According to ωB97X-D3(BJ), the gas-phase reaction RuO4 + SiH(OSiH3)3 → RuO2(OSi(OSiH3)3)(OH) (second reactant: a molecular model of a hydride; surface modeled: silica) has a S(products) − S(reactants) at 298 K and 1 bar of -144.8 J/(mol K) and a ΔZPE_rxn of 10.6 kJ/mol. At the r2SCAN meta-GGA level, an H atom (neighbours Ga at 1.59 Å (which has 3 O), Zn at 1.84 Å (4 O); nearest O at 2.50 and 2.75 Å) at an O vacancy holding one H (charge 0; as H on metal; the missing O was bonded to 1 In, 1 Ga and 1 Zn; nearest metals Ga at 1.8 Å, Zn at 2.1 Å, In at 2.5 Å, Zn at 2.7 Å and Zn at 3.2 Å) in amorphous InGaZnO4 (remark: not checked against measurements; a learned potential made the glass; it may ionize in a larger cell; this form is never the stable one in HSE06) shows a one-third of the trace of the ¹H hyperfine tensor of 15.1 MHz, a principal value of A(¹H) with the smallest magnitude of 12.0 MHz, a ¹H HFCC (intermediate-magnitude principal component) of 12.8 MHz and a strongest principal hyperfine coupling to the hydrogen-1 nucleus of 20.5 MHz. According to r2SCAN+rVV10, the reaction Si-F + HBr → Si-Br + HF of one molecule with one Si-F bond in 7 at.% F-doped silica glass (SiOF) modeled as Si₃₆F₈O₆₈ (at one 1.58 Å bond picked for a low transition state, with the attacked Si bonded to 1 F and 3 O, and the leaving F to 1 Si) (remark: barely checked against measurements; the glass is a bond-switching model; probably about 0.2 eV too low, to judge by coupled cluster on molecules) has an ETS (vs. free gas + empty glass) of 1.39 eV and a barrier height from the molecule's lowest-energy configuration adjacent to the bond of 1.81 eV. At the r2SCAN meta-GGA level, Si at the Σ5 (310)/[001] symmetric tilt GB in body-centred cubic Mo (substituting on the most open Mo site, one solute atom per 0.78 nm²) (remark: this method missed its lab check) shows a solute binding energy relative to a substitutional site in bulk Mo, negative if bound of -0.14 eV.